Tm6ReO12 in R-3 by r²SCAN → average volume of thulium atoms by Bader partitioning 12.2 Å3, average volume of rhenium atoms by Bader partitioning 9.7 Å3, average volume of oxygen atoms by Bader partitioning 13.3 Å3
Sr3Pt2Zn3 in Cmcm by r²SCAN → shortest Pt–Zn distance 2.57 Å, shortest Sr–Zn distance 3.11 Å
C10H17O2PS in C2 by HSE06 → calculated electronic band gap 6.04 eV
FeHfSbO6 in P42nm by r2SCAN+U → largest local spin moment inside an integration sphere 4.06 μ_B, energy of the lowest competing magnetic order relative to the lowest altermagnetic order -6.4 meV per magnetic atom